{"compound": "TiAl", "space_group": "P4/mmm", "system": "L1_0 structure, uniaxial strain normal to (100), lateral lattice fixed", "method": "r²SCAN", "remark": "run without spin, though a magnetic state lies lower at the highest stress; past the first instability in r2SCAN", "minimum Ti–Al distance at maximum stress among atoms that are neighbors in the unstrained crystal [Å]": 2.84, "maximum Ti–Al bond length at peak stress (bonds as defined in the unstrained crystal) [Å]": 3.24}